Within r²SCAN+rVV10, a slab model of the orthorhombic Pbcn ZrO₂ (011) surface (free-standing, 3 cation layers) (indexed on a 5.0 × 5.6 × 5.2 Å cell, bare) (remark: not checked against measurements) is found to have an energy of the parent bulk crystal relative to the bulk monoclinic (P21/c) phase of 142.5 meV per cation. a free-standing Hf₀.₅Zr₀.₅O₂ slab (parent phase: tetragonal P42/nmc, orientation: (101), cation layers: 5) (indexed on a 3.6 × 3.6 × 5.2 Å cell, Hf and Zr in alternate planes, with 3 HCl taken up on each face per 45 Å² cell) was studied in r²SCAN on r²SCAN+rVV10 geometries (remark: not checked against measurements), where its energy of the parent bulk crystal relative to the bulk monoclinic (P21/c) phase equals 114.1 meV per cation. a free-standing (111) slab of polar orthorhombic (Pca21) HfO₂ with 5 cation layers (polar axis c, with 1 H2O taken up on each face per 45 Å² cell) was studied in r²SCAN+rVV10 (remark: not checked against measurements), where its energy of the parent bulk crystal relative to the bulk monoclinic (P21/c) phase equals 44.8 meV per cation.